First-principles data

crystal; space group; theory; computed band gap [eV]
AuTeBr7; P-1; HSE06; 2.20